{"compound": "tetragonal Y-Sc compound Y4Sc3", "space_group": "I4/mmm, #139", "system": "(101) slab, 13.6 Å thick film", "method": "DFT (PBEsol)", "γ_surf [J m⁻²]": 1.19}
{"compound": "hexagonal Ca-In-Bi compound CaIn2Bi2", "space_group": "P6_3/mmc, #194", "system": "(0001) slab, 9.2 Å thick film", "method": "HISS", "remark": "doubtful: it includes the strain energy of another functional's geometry", "γ_surf [J m⁻²]": 0.72}
{"compound": "hexagonal Nb-Ir-Co compound Nb2IrCo3", "space_group": "P6_3/mmc, #194", "system": "(10-10) slab, 12.3 Å thick film", "method": "DFT (PBEsol)", "γ_surf [J m⁻²]": 2.82}
{"compound": "tetragonal Nb-Rh-Pt compound Nb4RhPt3", "space_group": "P4/mmm, #123", "system": "(110) slab, 7.9 Å thick film", "method": "r2SCAN+SOC", "remark": "doubtful: it includes the strain energy of another functional's geometry", "γ_surf [J m⁻²]": 2.60}
{"compound": "LaYAgAl", "space_group": "P4mm", "system": "(110) surface, 5.0 Å film", "method": "HSE06 hybrid DFT", "remark": "doubtful: it includes the strain energy of another functional's geometry", "γ_surf [J m⁻²]": 0.98}
{"compound": "ScAgSe2", "space_group": "P212121", "system": "(010) surface, 9.8 Å film", "method": "DFT-LDA", "γ_surf [J m⁻²]": 0.63}
{"compound": "Ir2CuZn", "space_group": "P4mm", "system": "(110) surface, 7.7 Å film", "method": "DFT-LDA", "remark": "doubtful: it includes the strain energy of another functional's geometry", "γ_surf [J m⁻²]": 3.09}
{"compound": "MgPt2Al", "space_group": "P4/mmm", "system": "(110) surface, 8.2 Å film", "method": "PET-OMat-S (machine-learned potential)", "γ_surf [J m⁻²]": 1.33}
{"compound": "trigonal BaRhBiO6 (barium rhodium bismuth oxide)", "space_group": "P312, #149", "system": "(11-20) slab, 8.1 Å thick film", "method": "DFT (PBEsol)", "γ_surf [J m⁻²]": 0.64}
{"compound": "MnCo3Al2", "space_group": "P4/mmm", "system": "(101) surface, 5.4 Å film", "method": "DFT (PBEsol)", "γ_surf [J m⁻²]": 2.96}
{"compound": "tetragonal Pt-In compound PtIn4", "space_group": "P4/nbm, #125", "system": "(101) slab, 6.4 Å thick film", "method": "DFT (PBEsol)", "γ_surf [J m⁻²]": 0.75}
{"compound": "RbCaCl3", "space_group": "R3c", "system": "(11-20) surface, 11.3 Å film", "method": "PBEsol+D3", "remark": "doubtful: it includes the strain energy of another functional's geometry", "γ_surf [J m⁻²]": 0.45}